Calculated properties

We ran r2SCAN+rVV10 on tetragonal Ta5W4(301) surface (space group I4/mmm, tetragonal) and found that its vacuum work function is 4.93 eV. We ran r2SCAN meta-GGA on triclinic Fe2ScSe4 (space group P-1, triclinic) and found that its bulk modulus is 53 GPa. When NiAs-type titanium arsenide(10-12) surface is calculated with r2SCAN meta-GGA, the γ_surf is 1.43 J/m2. We ran r2SCAN+rVV10, against HSE06's band edges on a Se vacancy defect in orthorhombic Rb2PdSe2 (space group Immm, orthorhombic) and found that its EC − ED is 1.24 eV and its deepest defect level measured from the nearest band edge is 0.59 eV. We ran the study of adsorption in HSE06 (starting from r2SCAN+rVV10's structures) on rhombohedral SbSiTe3(0001) surface (space group R-3, rhombohedral) (remark: at this coverage) and found that its H adsorption energy (HSE06) is 1.23 eV. We ran RPBE on the (001) surface of ZrTaN (space group P4/nmm) (slab: large) and found that its H adsorption energy (RPBE) is 0.27 eV, its N adsorption energy (RPBE) is 1.28 eV and its hydrogen adsorption energy minus nitrogen adsorption energy calculated with the RPBE functional is -1.014 eV. We ran DFT (PBEsol) on BaZn2O3 (space group Immm) and found that its net spin moment is 0.00 μ_B/atom. When GaAl4Sb5 (space group Imm2) is calculated with HSE06+D3, the formation energy from the elements is -0.18 eV per atom. When N on the O site in rhombohedral Li8TaNb7O24 (space group R3, rhombohedral) is calculated with the study of a defect (r2SCAN, along one configuration coordinate), the Huang–Rhys parameter S of the defect center is 16.1 and the RT width of the acceptor PL band is 0.671 eV. When tetragonal Pt6As (space group P4/mmm, tetragonal) is calculated with r2SCAN meta-GGA, the net spin moment is 0.00 μ_B/atom. We ran r2SCAN meta-GGA on Y2Co3Si5 (space group C2/c) (remark: the magnetic order is undecided) and found that its max. atomic moment is 0.62 Bohr magnetons, its volume magnetization μ0M is 0.06 T, its Fermi-level spin polarization magnitude is 3 % and its energy change from FM to the most stable non-FM ordering is -4 meV per magnetic atom. When orthorhombic Rb2SrNb2O7 (space group Fmm2, orthorhombic) is calculated with r2SCAN meta-GGA, the calculated band gap is 2.28 eV. We ran r2SCAN meta-GGA on LaMg2Cu9 (space group P63/mmc) and found that its formation energy from the elements is -0.15 eV per atom. We ran r2SCAN meta-GGA on tetragonal Y2InGe2(201) surface (space group P4/mbm, tetragonal) and found that its γ_surf is 0.92 J/m2. We ran r2SCAN meta-GGA on the (100) surface of BaHf4N6 (space group C2/m) and found that its γ_surf is 0.58 J/m2. When orthorhombic Sc7CrHf16N16 (space group Fmmm, orthorhombic) is calculated with r2SCAN meta-GGA, the formation energy from the elements is -1.52 eV per atom. When CaMg4Ga2 (space group Cmmm) is calculated with r2SCAN meta-GGA, the atomic volume is 22.7 A^3/atom. When Fe4Ti2O9 (space group P1) is calculated with r2SCAN+U, the overpotential for water oxidation to O₂ is 1.30 V, the reaction Gibbs energy ΔG of the OH-to-O step is 2.53 eV and the OH adsorption free energy is 0.23 eV. We ran RPBE on monoclinic HfZrO(011) surface (space group P2_1/c, monoclinic) (remark: on (011), with the saddle 0.08 eV below the gas) and found that its dissociative adsorption barrier of gas-phase NH3 (RPBE) is 0.00 eV. When hexagonal Sc3Pt2In3 (space group P-62m, hexagonal) is calculated with r2SCAN meta-GGA, the D_calc is 8.92 g/cm³, the energy relative to the most stable decomposition products is -30 meV/atom, the crystal binding energy relative to isolated atoms is 4.79 eV per atom and the D(EF) is 0.56 per eV per atom. We ran r2SCAN+rVV10 on triclinic Ag(SeO3)Cl (space group P-1, triclinic) and found that its D_calc is 4.41 g/cm³, its energy relative to the most stable decomposition products is 80 meV/atom and its crystal binding energy relative to isolated atoms is 3.15 eV per atom. We ran the study of doping limits (r2SCAN, against HSE06's band edges) on K2Si4O9 (space group P63/m) and found that its n-type Fermi-level pinning position below the conduction band edge is 1.34 eV and its p-type dopability limit above the valence band edge is 0.11 eV. When tetragonal NbNi12Ga3(113) surface (space group P4/mmm, tetragonal) is calculated with r2SCAN meta-GGA, the γ_surf is 2.19 J/m2. When Cu2BeSnTe4 (space group I-4) is calculated with HSE06+D3, the atomic volume is 25.7 A^3/atom.